Computed values

CCSD(T)//PBE0-D3(BJ) gives the gas-phase reaction CoI2 → CoI + I (remark: spin-orbit coupling is treated only roughly; a large T1 diagnostic) a bond dissociation enthalpy at 298 K of 298.7 kJ/mol.
ωB97M-V//PBE0-D3(BJ) gives the gas-phase reaction VF3 → VF2 + F a bond dissociation enthalpy at 298 K of 499.0 kJ/mol, a Gibbs energy of reaction at 298 K and 1 bar of 463 kJ/mol, a Gibbs energy of reaction at 500 K and 1 bar of 439 kJ/mol and a Gibbs energy of reaction at 700 K and 1 bar of 415 kJ/mol.
ωB97M-V//PBE0-D3(BJ) gives the gas-phase reaction W(OMe)6 → W(OMe)5 + OMe (remark: not checked against measurements) a bond dissociation enthalpy at 298 K of 305.4 kJ/mol, a Gibbs energy of reaction at 298 K and 1 bar of 245 kJ/mol, a Gibbs energy of reaction at 500 K and 1 bar of 205 kJ/mol and a Gibbs energy of reaction at 700 K and 1 bar of 165 kJ/mol.
ωB97M(2)//PBE0-D3(BJ) gives the gas-phase reaction SiI → Si + I a bond dissociation enthalpy at 298 K of 294.2 kJ/mol.
ωB97M-V//PBE0-D3(BJ) in PySCF gives the gas-phase reaction ReCp(CO)3 → ReCp(CO)2 + CO (remark: not checked against measurements) a bond dissociation enthalpy at 298 K of 269.2 kJ/mol.
PBE0-D3(BJ) predicts that the gas-phase reaction WF6(thf) → WF6 + THF (thf: tetrahydrofuran) (remark: this method missed its lab check) has a bond dissociation enthalpy at 298 K of 13.5 kJ/mol and a reaction entropy at 298 K and 1 bar of 170 J/(mol K).
CCSD(T)//PBE0-D3(BJ) gives the gas-phase reaction InF2(OH) → InF2 + OH (remark: not checked against measurements) a bond dissociation enthalpy at 298 K of 338.2 kJ/mol.
ωB97M-V//PBE0-D3(BJ) gives the gas-phase reaction ReI3 → ReI2 + I a bond dissociation enthalpy at 298 K of 186.4 kJ/mol, a Gibbs energy of reaction at 298 K and 1 bar of 155 kJ/mol, a Gibbs energy of reaction at 500 K and 1 bar of 132 kJ/mol and a Gibbs energy of reaction at 700 K and 1 bar of 110 kJ/mol.
ωB97M(2)//PBE0-D3(BJ) predicts that the gas-phase reaction TiCp(NMe2)3 → Ti(NMe2)3 + Cp (remark: not checked against measurements) has a bond dissociation enthalpy at 298 K of 364.3 kJ/mol.
CCSD(T)//PBE0-D3(BJ) predicts that the gas-phase reaction Zr(iPr)(NMe2)3 → Zr(NMe2)3 + iPr (remark: not checked against measurements) has a bond dissociation enthalpy at 298 K of 271.4 kJ/mol.
ωB97M(2)//PBE0-D3(BJ) gives the gas-phase reaction Mn(guan)2 → Mn(guan) + guan (guan: N,N'-diisopropyl-2-dimethylamidoguanidinato) (remark: not checked against measurements) a bond dissociation enthalpy at 298 K of 386.0 kJ/mol.
r2SCAN-D4//PBE0-D3(BJ) predicts that the gas-phase reaction FeCpH(CO)2 → FeCp(CO)2 + H (remark: not checked against measurements) has a bond dissociation enthalpy at 298 K of 266.7 kJ/mol.
ωB97M(2)//PBE0-D3(BJ) gives the gas-phase reaction Ag(hfac)(C2Me2) → Ag(hfac) + butyne (C2Me2: 2-butyne, butyne: 2-butyne, hfac: hexafluoroacetylacetonato) (remark: not checked against measurements) a bond dissociation enthalpy at 298 K of 115.9 kJ/mol.
ωB97M-V//PBE0-D3(BJ) predicts that the gas-phase reaction SnCl4(NHMe2) → SnCl4 + HNMe2 (remark: not checked against measurements) has a bond dissociation enthalpy at 298 K of 81.4 kJ/mol, a Gibbs energy of reaction at 298 K and 1 bar of 33 kJ/mol, a Gibbs energy of reaction at 500 K and 1 bar of -1 kJ/mol and a Gibbs energy of reaction at 700 K and 1 bar of -33 kJ/mol.
ωB97M-V//PBE0-D3(BJ) predicts that the gas-phase reaction NiCl2(OMe2) → NiCl2 + Me2O (remark: this method missed its lab check) has a bond dissociation enthalpy at 298 K of 87.4 kJ/mol, a Gibbs energy of reaction at 298 K and 1 bar of 50 kJ/mol, a Gibbs energy of reaction at 500 K and 1 bar of 24 kJ/mol and a Gibbs energy of reaction at 700 K and 1 bar of -3 kJ/mol.
ωB97M-V//PBE0-D3(BJ) predicts that the gas-phase reaction Cu(nacnac)(CO) → Cu(nacnac) + CO (nacnac: N,N'-dimethyl-2,4-pentanediiminato) (remark: this method missed its lab check) has a bond dissociation enthalpy at 298 K of 117.8 kJ/mol, a Gibbs energy of reaction at 298 K and 1 bar of 73 kJ/mol, a Gibbs energy of reaction at 500 K and 1 bar of 41 kJ/mol and a Gibbs energy of reaction at 700 K and 1 bar of 9 kJ/mol.
ωB97M(2)//PBE0-D3(BJ) gives the gas-phase reaction W(NtBu)2(OMe)2 → W(NtBu)2(OMe) + OMe (remark: not checked against measurements) a bond dissociation enthalpy at 298 K of 422.7 kJ/mol.
ωB97M(2)//PBE0-D3(BJ) gives the gas-phase reaction SiH3(iBu) → SiH3 + iBu a bond dissociation enthalpy at 298 K of 361.7 kJ/mol.
r2SCAN-D4//PBE0-D3(BJ) predicts that the gas-phase reaction Ti(NMe2)4(NHMe2) → Ti(NMe2)4 + HNMe2 (remark: not checked against measurements; a ligand is only loosely held) has a bond dissociation enthalpy at 298 K of 21.2 kJ/mol.
ωB97M-V//PBE0-D3(BJ) predicts that the gas-phase reaction Y(OH)3 → Y(OH)2 + OH (remark: not checked against measurements) has a bond dissociation enthalpy at 298 K of 522.3 kJ/mol, a Gibbs energy of reaction at 298 K and 1 bar of 478 kJ/mol, a Gibbs energy of reaction at 500 K and 1 bar of 448 kJ/mol and a Gibbs energy of reaction at 700 K and 1 bar of 418 kJ/mol.
r2SCAN-D4//PBE0-D3(BJ) predicts that the gas-phase reaction InMe3(OMe2) → InMe3 + Me2O (remark: this method missed its lab check) has a bond dissociation enthalpy at 298 K of 50.8 kJ/mol.
ωB97M-V//PBE0-D3(BJ) gives the gas-phase reaction MgCp(OEt) → MgCp + OEt (remark: not checked against measurements) a bond dissociation enthalpy at 298 K of 396.5 kJ/mol, a Gibbs energy of reaction at 298 K and 1 bar of 351 kJ/mol, a Gibbs energy of reaction at 500 K and 1 bar of 316 kJ/mol and a Gibbs energy of reaction at 700 K and 1 bar of 282 kJ/mol.
PBE0-D3(BJ) predicts that the gas-phase reaction SeFCl → SeCl + F has a bond dissociation enthalpy at 298 K of 320.3 kJ/mol and a reaction entropy at 298 K and 1 bar of 115 J/(mol K).
ωB97M-V//PBE0-D3(BJ) gives the gas-phase reaction AlMeF2 → AlF2 + Me (remark: not checked against measurements) a bond dissociation enthalpy at 298 K of 366.4 kJ/mol, a Gibbs energy of reaction at 298 K and 1 bar of 321 kJ/mol, a Gibbs energy of reaction at 500 K and 1 bar of 289 kJ/mol and a Gibbs energy of reaction at 700 K and 1 bar of 257 kJ/mol.
ωB97M(2)//PBE0-D3(BJ) gives the gas-phase reaction AlHF2 → AlHF + F (remark: not checked against measurements) a bond dissociation enthalpy at 298 K of 653.7 kJ/mol.
ωB97M(2)//PBE0-D3(BJ) gives the gas-phase reaction Si(nPr)(OMe)3 → Si(nPr)(OMe)2 + OMe (remark: not checked against measurements) a bond dissociation enthalpy at 298 K of 511.5 kJ/mol.
ωB97M(2)//PBE0-D3(BJ) gives the gas-phase reaction Mo(OEt)6 → Mo(OEt)5 + OEt (remark: not checked against measurements) a bond dissociation enthalpy at 298 K of 237.2 kJ/mol.
r2SCAN-D4//PBE0-D3(BJ) predicts that the gas-phase reaction TiPh(NMe2)3 → Ti(NMe2)3 + Ph (remark: not checked against measurements) has a bond dissociation enthalpy at 298 K of 309.6 kJ/mol.
CCSD(T)//PBE0-D3(BJ) predicts that the gas-phase reaction MoEtCl5 → MoCl5 + Et has a bond dissociation enthalpy at 298 K of 67.9 kJ/mol.
ωB97M(2)//PBE0-D3(BJ) predicts that the gas-phase reaction Ru(CO)4(PMe3) → Ru(CO)4 + PMe3 (remark: this method missed its lab check) has a bond dissociation enthalpy at 298 K of 200.0 kJ/mol.
CCSD(T)//PBE0-D3(BJ) gives the gas-phase reaction ZnMe(NSi2H6) → ZnMe + NSi2H6 (NSi2H6: disilylamido) (remark: not checked against measurements) a bond dissociation enthalpy at 298 K of 418.8 kJ/mol.
PBE0-D3(BJ) predicts that the gas-phase reaction BiCl2Br → BiCl2 + Br (remark: not checked against measurements) has a bond dissociation enthalpy at 298 K of 252.6 kJ/mol and a reaction entropy at 298 K and 1 bar of 126 J/(mol K).